Task: estimate the hybrid DFT (HSE06) result for Zn on In's site next to Zn on In's site in bixbyite In2O3 in Ia-3.
Answer: binding energy (positive if they attract) (Fermi level at mid-gap) 0.46 eV, binding energy (positive if they attract) (Fermi level at the conduction band's bottom) -0.34 eV and binding energy (positive if they attract) (between neutral defects) 1.45 eV

Q: What does DFT (r2SCAN) give for the (110) surface of perovskite YGaO3 in Pnma (ending in O over half a plane of O and Y)?
A: The outer atoms move out from slab middle (O) is -0.06 Å.

Q: What does r²SCAN with HSE06 band edges give for Cu_i in hexagonal magnesium cyanamide in P63/mmc (remark: further charges may be stable)?
A: The zero phonon line (hole capture at charge -1) is 3.41 eV, the relaxation energy (hole capture at charge -1) is 1.08 eV, the mean phonon energy (hole capture at charge -1) is 106 meV, the lower bound on the Huang Rhys factor (hole capture at charge -1) is 10.2, the classical barrier to nonradiative capture (hole capture at charge -1) is 1.27 eV and the emission peak if radiative (hole capture at charge -1) is 2.34 eV.

Task: estimate the hybrid DFT (HSE06) result for orthorhombic VCu3Te2Se2(010) in Cmm2 (terminated by a half layer of Cu over Se, from the bulk band edges).
Answer: electron affinity 3.37 eV

Task: estimate the DFT (r2SCAN) result for cubic AlMnRu2(100) in Fm-3m (terminated by MnAl over 2 Ru).
Answer: work function 3.41 eV

Q: What does r²SCAN with HSE06 band edges give for S_Cd in tetragonal ZnCdS2 in P-4m2 (remark: further charges may be stable)?
A: The zero phonon line (electron capture at charge +1) is 1.86 eV, the relaxation energy (electron capture at charge +1) is 0.37 eV, the mean phonon energy (electron capture at charge +1) is 22 meV, the lower bound on the Huang Rhys factor (electron capture at charge +1) is 16.6, the classical barrier to nonradiative capture (electron capture at charge +1) is 1.49 eV and the emission peak if radiative (electron capture at charge +1) is 1.49 eV.

Q: What does r²SCAN with HSE06 band edges give for N on O's site in HoAsO4 in I41/amd (remark: 4f levels left out)?
A: The transition level above valence band (+3/+2) is 0.56 eV, the transition level below conduction band (+3/+2) is 5.51 eV, the transition level above valence band (+2/+1) is 0.91 eV, the transition level below conduction band (+2/+1) is 5.17 eV, the transition level above valence band (+1/0) is 1.52 eV and the transition level below conduction band (+1/0) is 4.55 eV.

Task: estimate the r²SCAN+rVV10 with HSE06 band edges result for V_Y in orthorhombic yttrium(III) selenide in Fddd (site 16g at 0.12 0.12 0.38) (remark: further charges may be stable).
Answer: transition level above valence band (+1/-1) 0.70 eV, transition level below conduction band (+1/-1) 1.38 eV, transition level above valence band (-2/-3) 1.06 eV and transition level below conduction band (-2/-3) 1.02 eV